Relaxed structures from a DFT study of randomly placed Cu atoms on Al sites in Al3Sc (Pm-3m); 2.9 per 100 lattice sites, or 4% of the Al sites

They can include metastable forms, forms that only their symmetry keeps from distorting, and reference structures, such as a clean host or a free molecule. Many lattices were held, and may come from another functional. Learned potentials proposed many of the starting structures, and made any amorphous part.

A periodic cell (150 Al, 6 Cu and 52 Sc atoms), relaxed in PBEsol with the lattice free:
208
Lattice="0.0028 8.1337 -12.17 -0.0008 12.1955 8.11 16.284 0.001 -0.0031" pbc="T T T"
Al 2.031 8.135 -10.145
Al 6.105 8.128 -10.144
Al 10.188 8.127 -10.146
Al 14.255 8.133 -10.146
Al 0.001 10.165 -10.143
Al 4.068 10.166 -10.143
Al 8.146 10.164 -10.144
Al 12.223 10.164 -10.146
Al 2.031 6.088 -8.128
Al 6.1 6.099 -8.115
Al 10.186 6.099 -8.114
Al 14.255 6.098 -8.114
Sc 0.002 8.133 -8.112
Sc 4.069 8.133 -8.114
Sc 8.148 8.134 -8.114
Sc 12.219 8.134 -8.115
Al 2.034 10.175 -8.102
Al 6.105 10.168 -8.112
Al 10.185 10.169 -8.11
Al 14.256 10.172 -8.113
Sc 0.006 12.211 -8.106
Sc 4.068 12.203 -8.106
Sc 8.146 12.2 -8.113
Sc 12.223 12.206 -8.115
Al 6.1 14.234 -8.105
Al 2.032 4.07 -6.087
Al 10.184 4.07 -6.086
Al 14.255 4.069 -6.088
Al 0.001 6.11 -6.072
Al 4.065 6.102 -6.085
Al 8.143 6.105 -6.083
Al 12.22 6.107 -6.079
Al 2.031 8.135 -6.076
Al 6.105 8.138 -6.078
Al 10.186 8.139 -6.078
Al 14.253 8.14 -6.075
Al 0.003 10.175 -6.075
Al 4.064 10.172 -6.076
Al 8.147 10.169 -6.077
Al 12.223 10.173 -6.075
Al 6.105 12.203 -6.077
Al 10.189 12.205 -6.078
Al 14.259 12.214 -6.074
Al 8.15 14.231 -6.087
Al 12.234 14.237 -6.08
Al 6.104 16.262 -6.094
Al 10.193 16.263 -6.094
Al 14.255 16.305 -6.145
Al 2.033 12.255 -6.028
Al 0.041 14.236 -6.033
Al 4.022 14.233 -6.036
Al 2.032 16.216 -6.046
Sc 0 4.064 -4.057
Sc 4.067 4.066 -4.058
Sc 8.143 4.066 -4.062
Sc 12.219 4.065 -4.061
Al 6.104 6.107 -4.059
Al 10.196 10.172 -4.051
Sc 16.27 12.181 -4.053
Cu 2.03 14.224 -4.086
Al 6.097 14.23 -4.063
Sc 4.085 16.282 -4.061
Sc 8.148 16.263 -4.063
Sc 12.233 16.258 -4.061
Sc 16.26 16.287 -4.092
Al 2.021 18.273 -4.066
Al 6.11 18.297 -4.063
Al 10.196 18.291 -4.075
Al 14.251 18.29 -4.052
Sc 4.068 20.321 -4.064
Sc 8.148 20.324 -4.064
Al 2.031 6.114 -4.041
Al 10.184 6.113 -4.043
Al 14.251 6.116 -4.045
Sc 4.061 8.149 -4.042
Sc 8.151 8.143 -4.047
Sc 12.22 8.149 -4.038
Sc 0.003 8.151 -4.036
Al 2.02 10.19 -4.045
Al 6.108 10.165 -4.031
Al 14.254 10.175 -4.038
Sc 4.083 12.177 -4.048
Sc 8.15 12.195 -4.048
Sc 12.227 12.199 -4.037
Al 10.19 14.223 -4.047
Al 14.31 14.225 -4.001
Al 1.972 12.311 -2.056
Al 4.033 14.229 -2.087
Al 1.958 16.093 -2.106
Al 4.067 2.024 -2.035
Al 8.144 2.026 -2.04
Al 12.222 2.021 -2.042
Al 16.278 2.021 -2.04
Al 2.031 4.062 -2.032
Al 6.106 4.062 -2.034
Al 10.182 4.062 -2.035
Al 14.251 4.064 -2.033
Al 4.063 6.104 -2.03
Al 8.149 6.104 -2.03
Al 12.219 6.112 -2.025
Al 16.281 6.112 -2.025
Al 6.102 8.147 -2.026
Al 2.023 8.19 -1.968
Al 10.191 8.202 -1.966
Al 14.255 8.205 -1.97
Al 3.981 10.188 -1.969
Al 8.191 10.169 -1.973
Al 10.193 12.138 -1.968
Al 6.098 12.193 -2.028
Al 14.296 12.184 -1.979
Al 8.15 14.229 -2.031
Al 12.21 14.224 -2.025
Cu 16.263 14.226 -2.034
Al 14.306 16.212 -2.029
Al 6.1 16.264 -2.036
Al 10.189 16.263 -2.034
Al 0.01 18.273 -2.036
Al 4.048 18.282 -2.036
Al 8.149 18.295 -2.035
Al 12.227 18.286 -2.034
Al 0.024 10.185 -1.926
Al 12.233 10.178 -1.918
Al 2.03 2.027 -0.003
Al 6.105 2.027 -0.006
Al 10.184 2.028 -0.006
Al 14.251 2.022 -0.016
Sc 0 4.066 -0.003
Sc 4.071 4.063 -0.006
Sc 8.143 4.065 -0.005
Sc 12.217 4.067 -0.004
Al 2.034 6.108 -0.001
Al 6.105 6.091 -0.003
Al 10.179 6.109 -0.003
Al 14.252 6.112 0.008
Sc 4.091 8.113 -0.004
Sc 8.12 8.113 -0.004
Sc 12.226 8.103 0.009
Sc 16.277 8.108 0.007
Cu 2.014 10.16 0.013
Al 6.096 10.17 -0.007
Cu 10.201 10.168 -0.006
Cu 14.254 10.17 -0.023
Sc 0.003 12.204 0.017
Sc 4.066 12.228 -0.021
Sc 8.118 12.218 -0.005
Sc 12.238 12.233 0.003
Al 1.983 14.225 -0.03
Al 6.089 14.24 -0.017
Al 10.182 14.223 -0.002
Al 14.305 14.222 -0.047
Sc 0.005 16.278 0.018
Sc 4.051 16.253 -0.021
Sc 8.143 16.265 -0.004
Sc 12.224 16.257 -0.005
Al 2.032 4.065 2.028
Al 6.103 4.068 2.029
Al 10.182 4.067 2.025
Al 14.253 4.065 2.025
Al 4.066 6.101 2.026
Al 8.143 6.101 2.024
Al 12.221 6.108 2.024
Al 16.281 6.11 2.024
Al 6.102 8.137 2.022
Al 2.028 8.192 1.974
Al 10.185 8.197 1.966
Al 14.253 8.261 2.03
Al 4.019 10.165 1.964
Al 8.184 10.164 1.964
Al 12.243 10.164 1.964
Al 16.262 10.157 1.977
Al 2.028 12.132 1.969
Al 10.187 12.132 1.961
Al 14.256 12.067 2.017
Al 6.094 12.193 2.011
Al 4.051 14.226 2.01
Al 8.141 14.227 2.018
Al 12.232 14.22 2.015
Al 16.28 14.219 2.012
Al 6.096 16.261 2.017
Al 2.037 6.106 4.034
Al 10.18 6.106 4.045
Sc 0.024 8.116 4.046
Sc 4.059 8.132 4.049
Sc 8.147 8.136 4.042
Sc 12.2 8.123 4.033
Al 6.102 10.162 4.025
Al 10.196 10.161 4.049
Sc 0.018 12.197 4.03
Sc 4.062 12.186 4.039
Sc 8.147 12.188 4.034
Sc 12.199 12.2 4.025
Al 2.033 14.218 4.039
Al 6.102 14.223 4.045
Al 10.179 14.22 4.031
Al 14.251 14.203 4.04
Al 14.259 6.122 4.051
Al 2.017 10.152 4.063
Cu 14.25 10.16 4.073
Al 12.265 10.158 6.021
Al 16.234 10.159 6.02
Al 14.249 12.141 6.014
Al 4.066 10.156 6.074
Al 8.143 10.161 6.07
Al 2.025 12.185 6.074
Al 6.105 12.189 6.07
Al 10.187 12.186 6.066
Sc 12.222 12.187 8.1
Sc 16.279 12.184 8.099

A periodic cell (150 Al, 6 Cu and 52 Sc atoms), relaxed in PBEsol with the lattice free:
208
Lattice="-12.1936 -8.1099 -4.0709 -8.1291 4.0638 12.1953 -4.072 12.1694 -8.1278" pbc="T T T"
Al -14.218 4.059 -10.162
Al -12.147 6.145 -10.153
Cu -10.168 8.113 -10.161
Al -10.171 6.138 -8.179
Al -14.231 -1.968 -8.079
Al -14.229 1.981 -8.067
Sc -16.234 4.05 -8.147
Sc -12.201 4.057 -8.132
Al -14.234 6.089 -8.126
Sc -12.232 8.128 -8.099
Sc -8.117 8.116 -8.107
Al -6.099 10.142 -8.133
Al -12.253 -1.97 -6.099
Cu -14.227 0.012 -6.098
Al -10.179 0.004 -6.092
Al -16.263 2.037 -6.1
Al -12.247 1.98 -6.1
Cu -18.291 4.069 -6.106
Al -14.242 4.072 -6.097
Al -10.172 4.06 -6.106
Al -20.267 6.039 -6.095
Al -16.334 6.034 -6.091
Al -12.197 6.086 -6.099
Al -8.142 6.086 -6.101
Al -14.252 8.098 -6.089
Al -10.175 8.123 -6.105
Al -6.097 8.128 -6.092
Al -8.134 10.142 -6.096
Al -4.055 10.143 -6.097
Al -6.098 12.171 -6.088
Sc -12.2 -4.044 -4.071
Al -14.231 -1.967 -4.113
Al -10.164 -2.026 -4.066
Sc -16.289 0.019 -4.056
Sc -8.126 -0.011 -4.062
Al -14.236 1.984 -4.131
Al -10.163 2.029 -4.071
Al -6.095 2.027 -4.064
Al -18.293 2.091 -4.13
Sc -12.206 4.048 -4.07
Sc -8.131 4.058 -4.069
Sc -4.06 4.066 -4.059
Al -18.335 6.052 -4.069
Al -14.239 6.089 -4.068
Al -10.171 6.09 -4.061
Al -6.097 6.089 -4.064
Sc -16.278 8.116 -4.069
Sc -12.209 8.128 -4.073
Sc -8.127 8.125 -4.064
Sc -4.091 8.127 -4.075
Al -10.167 10.143 -4.062
Sc -8.156 12.173 -4.086
Sc -12.178 0.005 -4.039
Sc -16.252 4.058 -4.048
Al -6.095 10.199 -4.004
Al -18.352 4.125 -2.052
Al -12.199 -6.082 -2.034
Al -14.225 -4.055 -2.035
Al -10.157 -4.042 -2.025
Al -8.083 -2.082 -2.033
Al -16.261 -2.021 -2.036
Al -12.203 -2.024 -2.029
Al -14.239 0.02 -2.045
Al -10.154 -0.009 -2.016
Al -6.092 0.008 -2.04
Al -16.273 2.044 -2.042
Al -12.199 2.032 -2.032
Al -8.133 2.025 -2.033
Al -4.065 2.024 -2.034
Al -2.032 4.044 -2.03
Al -14.229 4.056 -2.026
Al -10.162 4.052 -2.033
Al -6.093 4.068 -2.03
Cu -20.331 6.092 -2.033
Al -16.255 6.093 -2.038
Al -12.204 6.088 -2.036
Al -8.137 6.088 -2.03
Al -4.016 6.141 -2.03
Al -18.351 8.062 -2.039
Al -14.24 8.119 -2.033
Al -10.165 8.125 -2.033
Al -6.092 8.106 -2.032
Al -16.281 10.138 -2.036
Al -12.21 10.142 -2.031
Al -8.087 10.191 -2.039
Al -10.151 12.176 -2.026
Al -6.1 -2.081 -0.053
Al -22.3 6.098 -0.052
Al -18.349 6.096 -0.051
Al -14.218 -6.133 0.04
Sc -16.251 -4.065 -0.001
Sc -12.196 -4.052 0.009
Al -14.227 -2.018 -0.001
Sc -16.253 0.025 -0.004
Sc -12.225 0.018 -0.019
Sc -8.105 -0.012 -0.027
Sc -4.072 -0.015 -0.005
Al -18.294 2.042 -0.003
Al -6.096 2.028 0.001
Al -2.03 2.023 -0.002
Sc -20.326 4.044 0.017
Sc -8.14 4.046 0.006
Sc -16.296 4.071 -0.035
Sc -12.17 4.051 -0.016
Sc -4.059 4.068 -0.004
Al -14.235 6.038 0.047
Al -10.164 6.09 0
Al -6.102 6.088 0.002
Sc -24.378 8.115 -0.006
Sc -16.279 8.115 0.001
Sc -12.207 8.109 0.005
Sc -8.127 8.131 -0.006
Sc -20.321 8.157 0.025
Al -14.237 10.146 0.003
Al -10.167 10.147 0.002
Al -18.297 10.2 0.048
Sc -12.19 12.18 0.002
Sc -8.149 12.157 -0.001
Al -10.11 14.201 0.049
Al -10.17 -1.972 0.054
Al -10.164 1.973 0.063
Al -14.228 2.096 0.062
Al -14.218 -4.03 2.028
Al -16.263 -2.014 2.02
Al -12.147 -1.968 2.031
Al -8.191 -1.976 2.031
Al -18.287 0.018 2.029
Al -14.22 0.001 2.028
Cu -10.167 0.013 2.033
Al -6.111 -0.01 2.019
Al -20.334 2.034 2.035
Al -12.198 2.032 2.029
Al -8.179 1.971 2.028
Al -4.058 2.026 2.026
Al -16.213 2.093 2.026
Al -22.359 4.07 2.039
Al -18.281 4.071 2.022
Cu -14.232 4.07 2.028
Al -10.173 4.07 2.031
Al -6.101 4.051 2.032
Al -16.22 6.042 2.023
Al -12.256 6.035 2.029
Al -20.332 6.097 2.021
Al -8.13 6.088 2.03
Al -18.291 8.103 2.031
Al -14.242 8.142 2.027
Al -10.172 8.108 2.03
Al -6.105 8.125 2.033
Al -16.32 10.199 2.03
Al -12.193 10.152 2.032
Al -8.136 10.157 2.03
Al -14.239 12.176 2.032
Al -10.118 12.229 2.038
Al -12.205 14.202 2.033
Sc -16.25 -4.04 4.032
Al -10.172 -1.973 4.017
Al -10.164 1.976 4
Al -14.226 2.092 3.997
Sc -20.304 4.068 4.039
Al -14.233 6.037 4.008
Al -18.286 -2.018 4.061
Al -14.228 -2.02 4.06
Sc -20.333 0.018 4.066
Sc -16.251 0.02 4.057
Sc -12.225 0.017 4.078
Sc -8.106 0 4.084
Al -18.294 2.039 4.064
Al -6.094 2.028 4.058
Sc -8.136 4.046 4.057
Sc -16.285 4.065 4.084
Sc -12.17 4.052 4.076
Al -18.295 6.098 4.067
Al -10.165 6.087 4.066
Al -6.096 6.089 4.064
Sc -16.264 8.121 4.052
Sc -12.206 8.108 4.057
Sc -8.135 8.123 4.066
Al -10.17 10.149 4.061
Al -14.231 10.152 4.064
Sc -12.188 12.186 4.064
Al -18.228 -4.1 6.092
Al -20.316 -2.028 6.093
Al -16.257 -2.029 6.089
Al -18.302 0.019 6.088
Al -14.234 0.017 6.102
Al -10.158 0.001 6.079
Al -16.255 2.036 6.095
Al -12.2 2.032 6.089
Al -8.124 2.029 6.097
Al -10.154 4.049 6.096
Al -6.089 4.05 6.095
Al -14.228 4.058 6.089
Al -16.257 6.091 6.094
Al -12.199 6.086 6.096
Al -8.128 6.086 6.097
Al -14.228 8.109 6.089
Al -10.168 8.128 6.104
Al -12.198 10.15 6.099
Al -18.291 -2.016 8.132
Sc -16.283 0.007 8.106
Sc -12.174 0.005 8.101
Al -10.158 2.031 8.133
Sc -12.201 4.046 8.129
Sc -8.113 4.052 8.134
Al -10.162 6.083 8.129
Al -14.229 1.979 8.181
Al -12.246 1.978 10.159
Al -10.164 4.051 10.161

A periodic cell (150 Al, 6 Cu and 52 Sc atoms), relaxed in PBEsol with the lattice free:
208
Lattice="-4.0562 12.202 -0.0002 -0.0002 0.0002 -16.2516 -16.2406 -4.0726 -0.0003" pbc="T T T"
Sc -16.215 -0.026 -16.23
Sc -12.172 0.038 -16.229
Sc -12.174 4.038 -16.247
Sc -16.23 4.075 -16.22
Al -14.202 6.082 -16.245
Sc -16.231 8.109 -16.23
Al -16.217 -2.039 -14.227
Al -12.17 -2.023 -14.232
Al -8.138 -2.029 -14.225
Al -2.032 0.004 -14.232
Al -14.195 0.05 -14.173
Al -10.102 0.064 -14.227
Al -6.158 0.06 -14.229
Al -16.185 2.024 -14.183
Al -12.237 2.032 -14.175
Cu -8.109 2.026 -14.239
Al -4.066 2.033 -14.236
Al -18.265 4.049 -14.224
Al -14.201 4.008 -14.17
Al -10.102 3.995 -14.226
Al -6.146 4.006 -14.23
Al -2.027 4.071 -14.233
Al -16.231 6.096 -14.208
Al -12.174 6.087 -14.223
Al -8.126 6.095 -14.221
Al -4.06 6.089 -14.234
Al -18.255 8.14 -14.222
Al -14.205 8.132 -14.22
Al -10.159 8.137 -14.225
Al -6.088 8.141 -14.228
Al -8.132 10.178 -14.228
Al -4.058 10.172 -14.229
Sc -16.236 -4.064 -12.193
Al -14.193 -2.021 -12.179
Al -10.145 -2.037 -12.199
Sc -16.255 -0.027 -12.198
Sc -12.14 -0.021 -12.189
Sc -8.132 -0.026 -12.163
Sc -4.078 0.005 -12.201
Al -18.261 2.022 -12.193
Cu -14.198 2.029 -12.195
Al -10.109 2.025 -12.229
Al -6.149 2.03 -12.241
Al -2.038 2.03 -12.2
Sc -16.258 4.079 -12.194
Sc -12.145 4.077 -12.195
Sc -8.124 4.084 -12.175
Sc -4.07 4.059 -12.203
Al -18.269 6.104 -12.192
Al -14.204 6.091 -12.182
Al -10.146 6.104 -12.194
Al -6.09 6.098 -12.2
Sc -16.227 8.14 -12.181
Sc -12.185 8.136 -12.179
Sc -8.12 8.138 -12.194
Sc -4.057 8.131 -12.195
Al -10.162 10.171 -12.188
Al -6.09 10.175 -12.194
Al -16.237 -2.033 -10.161
Al -6.098 -0.001 -10.159
Al -2.034 0.006 -10.161
Al -14.2 0.05 -10.216
Al -16.186 2.024 -10.217
Al -12.217 2.027 -10.219
Al -8.126 2.029 -10.169
Al -4.071 2.032 -10.167
Al -14.204 4.005 -10.219
Al -18.266 4.057 -10.162
Al -10.15 4.058 -10.16
Al -6.091 4.064 -10.162
Al -2.028 4.066 -10.164
Al -16.231 6.095 -10.162
Al -12.187 6.094 -10.16
Al -8.118 6.104 -10.154
Al -4.062 6.095 -10.163
Al -18.261 8.135 -10.159
Al -10.152 8.14 -10.156
Al -6.088 8.135 -10.159
Al -8.12 10.171 -10.159
Al -4.058 10.169 -10.161
Al -12.13 -2.032 -10.107
Al -8.177 -2.039 -10.097
Al -10.152 -0.048 -10.106
Al -14.208 8.183 -10.104
Sc -16.236 -4.067 -8.126
Al -14.195 -2.026 -8.137
Cu -10.152 -2.037 -8.123
Sc -16.228 0 -8.134
Sc -12.202 0.024 -8.133
Sc -8.105 0.023 -8.121
Sc -4.065 0 -8.121
Al -18.257 2.025 -8.137
Al -14.209 2.033 -8.118
Al -10.16 2.022 -8.131
Al -6.086 2.037 -8.122
Al -2.028 2.037 -8.119
Sc -16.23 4.054 -8.139
Sc -12.184 4.056 -8.139
Sc -8.121 4.058 -8.123
Sc -4.057 4.067 -8.123
Al -18.269 6.09 -8.126
Al -14.208 6.097 -8.136
Al -10.146 6.091 -8.123
Al -6.087 6.099 -8.12
Sc -16.257 8.112 -8.127
Sc -12.161 8.108 -8.124
Sc -8.119 8.139 -8.121
Sc -4.056 8.13 -8.125
Al -10.163 10.169 -8.118
Al -6.085 10.172 -8.123
Al -16.226 -2.038 -6.091
Al -12.131 -2.033 -6.137
Al -8.193 -2.039 -6.144
Al -10.158 -0.052 -6.14
Al -14.199 -0.005 -6.087
Al -6.1 0 -6.086
Al -2.026 0.006 -6.084
Al -16.236 2.024 -6.083
Al -12.176 2.032 -6.085
Al -8.13 2.028 -6.079
Al -4.07 2.035 -6.08
Al -18.261 4.054 -6.093
Al -14.205 4.053 -6.091
Al -10.157 4.061 -6.089
Al -6.089 4.064 -6.084
Al -2.021 4.068 -6.084
Al -16.232 6.092 -6.109
Al -12.184 6.091 -6.092
Al -8.125 6.103 -6.095
Al -4.042 6.096 -6.082
Al -18.259 8.142 -6.093
Al -10.158 8.137 -6.089
Al -6.082 8.134 -6.086
Al -14.212 8.182 -6.148
Al -8.115 10.171 -6.087
Al -4.056 10.17 -6.087
Sc -16.218 -4.061 -4.051
Sc -16.22 -0.032 -4.071
Sc -12.172 0.025 -4.077
Sc -8.143 -0.032 -4.083
Sc -4.073 0.008 -4.052
Al -2.025 2.037 -4.052
Sc -16.235 4.082 -4.079
Sc -8.125 4.086 -4.078
Al -18.259 6.097 -4.054
Al -14.206 6.097 -4.063
Al -10.162 6.097 -4.054
Al -6.085 6.099 -4.055
Sc -16.229 8.11 -4.095
Sc -12.203 8.142 -4.069
Sc -8.122 8.135 -4.06
Sc -4.04 8.126 -4.051
Al -10.164 10.17 -4.068
Al -6.08 10.174 -4.054
Al -14.136 -2.03 -4.006
Al -10.214 -2.031 -3.992
Al -18.209 2.02 -4.004
Al -14.255 2.025 -3.992
Al -10.1 2.023 -4.007
Al -6.149 2.032 -4.009
Sc -12.18 4.047 -4.047
Sc -4.058 4.065 -4.046
Al -16.239 -2.025 -2.028
Cu -12.182 -2.035 -2.037
Al -8.119 -2.032 -2.041
Al -14.191 -0.006 -2.026
Al -10.156 0.005 -2.029
Al -2.027 0 -2.027
Al -6.154 0.061 -2.031
Cu -16.238 2.023 -2.025
Al -12.17 2.018 -2.021
Cu -8.117 2.026 -2.021
Al -4.052 2.039 -2.023
Al -18.206 4.001 -2.025
Al -14.255 4.013 -2.024
Al -10.105 4.008 -2.026
Al -6.144 4.007 -2.027
Al -1.971 4.116 -2.023
Al -16.233 6.093 -2.029
Al -12.195 6.086 -2.029
Al -8.126 6.095 -2.036
Al -4.072 6.089 -2.027
Al -10.163 8.131 -2.035
Al -6.084 8.144 -2.03
Al -18.198 8.188 -2.031
Al -14.262 8.173 -2.034
Al -8.134 10.177 -2.032
Al -4.032 10.17 -2.03
Al -14.14 -2.023 -0.055
Al -10.209 -2.028 -0.065
Al -14.252 2.025 -0.064
Sc -16.219 -4.06 -0.01
Sc -8.137 -0.044 -0.011
Sc -4.086 0.011 -0.005
Al -18.207 2.018 -0.041
Al -10.055 2.029 -0.006
Al -6.201 2.032 -0.003
Al -2.027 2.038 -0.005
Sc -8.126 4.106 -0.002
Sc -4.071 4.06 -0.007
Al -18.259 6.095 -0.005
Al -10.161 6.094 -0.004
Al -6.09 6.097 -0.001
Sc -12.195 8.138 -0.009
Sc -8.124 8.134 -0.005
Sc -4.043 8.126 -0.007
Al -10.159 10.172 -0.002
Al -6.085 10.176 -0.005
